Computed values

Bi2Fe2O7 (space group Ima2, no. 46)
functional: DFT-r2SCAN
computed band gap E_g: 0.2 eV

HfNbFe3Al (space group R3m, no. 160)
functional: DFT-r2SCAN
site magnetic moment (max.): 2.31 μB
J_s: 0.00 T
Fermi-level spin polarization magnitude: 0.00 %
lowest energy among non-FM spin configurations, referenced to FM: -11 meV per magnetic atom

YMg2PO6 (space group R-3)
functional: r2SCAN+rVV10
mass density: 4.29 g/cc
decomposition energy (negative if stable): 369 meV atom⁻¹
energy of cohesion: 5.72 eV per atom

YMn2Cm2O4NCl2 (space group P-4m2)
functional: DFT-HSE06
computed minimum direct band gap: 2.40 eV

ZrNb2O5 (space group I-4m2, no. 119)
functional: DFT-r2SCAN
ΔE_f: -2.9 eV per atom

Nb3Si (space group Pnma, no. 62), no spin
functional: DFT-r2SCAN
ΔE_f: -0.5 eV per atom

Pd4In3Ge (space group Im-3m, no. 229)
functional: DFT-r2SCAN
shear modulus: 27 GPa
Young's modulus E: 75 GPa

LaHfSbO5 (space group P-4, no. 81)
functional: r2SCAN+rVV10
net magnetic moment μ: 0.0 Bohr magnetons per atom

Mn2VS3 (space group Pmmn, no. 59)
functional: r2SCAN+rVV10
ΔE_f: -1.2 eV per atom

ScZrN (space group R3m, no. 160)
functional: DFT-r2SCAN
ΔE_f: -1.4 eV per atom

SrMnGa2O6 (space group C2/c)
functional: r2SCAN+U
ΔE_f: -2.3 eV per atom

MnRhPt (space group Pmm2, no. 25)
functional: DFT-r2SCAN
site magnetic moment (max.): 4.01 μB
J_s: 0.43 T
Fermi-level spin polarization magnitude: 40 %
lowest energy among non-FM spin configurations, referenced to FM: -165.7 meV per magnetic atom

Mn4Sn (space group I4/m, no. 87)
functional: DFT-r2SCAN
shear modulus: 44 GPa
Young's modulus E: 110 GPa

LiNiO2 (lithium nickel oxide) (space group I41/amd, no. 141)
functional: r2SCAN+U
net magnetic moment μ: 0.0 Bohr magnetons per atom

Sr4O3 (space group Cmmm, no. 65)
functional: DFT-r2SCAN
mass density: 4.50 g/cc
decomposition energy (negative if stable): 128 meV atom⁻¹
energy of cohesion: 4.67 eV per atom

CsNdTe4 (space group P4/nbm)
functional: r2SCAN+rVV10
ΔE_f: -1.2 eV per atom

InAl(OH)2F4 (space group Imma)
functional: DFT-HSE06
atomic volume: 15 A^3/atom

V6AsP (space group Pm-3), double counting: fixed, bands: r2scan, kelvin: 600
functional: r2SCAN+DMFT at 600 K with a fixed double counting
DMFT magnetic-ion character of the band-edge states (lesser of the two edge values, 0 if there is no gap or a broad band defines it): 0.00 %

Hf3Zn11 (space group Immm), (123) surface
functional: DFT-r2SCAN
γ_surf: 1.5 J m⁻²

SnVO2 (space group P21/c, no. 14)
functional: r2SCAN+U+rVV10
atomic volume: 15 A^3/atom

Li4Pb3Ni3Nb2O16 (space group C2/m, no. 12)
functional: r2SCAN+U
site magnetic moment (max.): 1.68 μB
J_s: 0.00 T
lowest energy among non-FM spin configurations, referenced to FM: -3 meV per magnetic atom

In7Ge3 (space group C2/m)
functional: DFT-r2SCAN
ΔE_f: 0.0 eV per atom

BaMgTiTe4 (space group I-4, no. 82)
functional: DFT-r2SCAN
ε_∞ (r2SCAN): 7.28

SrFeVO5 (space group C2/c, no. 15)
functional: r2SCAN+U
site magnetic moment (max.): 3.80 μB
J_s: 0.00 T
lowest energy among non-FM spin configurations, referenced to FM: -164 meV per magnetic atom

TlGaAs2 (space group I-42d, no. 122)
functional: r2SCAN+rVV10
atomic volume: 26 A^3/atom

LaNb2O6 (space group Pnma, no. 62)
functional: DFT-r2SCAN
computed band gap E_g: 0.0 eV

YRuVO6 (space group Pmna, no. 53)
functional: DFT-r2SCAN
mass density: 5.09 g/cc
decomposition energy (negative if stable): 80 meV atom⁻¹
energy of cohesion: 6.08 eV per atom

HfTi2N4 (space group C2/c, no. 15)
functional: DFT-r2SCAN
mass density: 6.83 g/cc
energy of cohesion: 6.69 eV per atom

PtHfTeSe6 (space group P1, no. 1)
functional: r2SCAN+rVV10
mass density: 6.68 g/cc
decomposition energy (negative if stable): 35 meV atom⁻¹
energy of cohesion: 4.14 eV per atom

NbP (niobium phosphide) (space group I41md, no. 109)
functional: DFT-r2SCAN
mass density: 6.44 g/cc
energy of cohesion: 6.02 eV per atom
total density of states (TDOS) at E_F: 0.054 per eV per atom
observed: density 6.54 g/cm³ (β, X-ray)

BiFeInTe4 (space group P21/c, no. 14)
functional: r2SCAN+rVV10
ΔE_f: -0.2 eV per atom

Nb2SiO7 (space group P-1)
functional: DFT-r2SCAN
ΔE_f: -2.9 eV per atom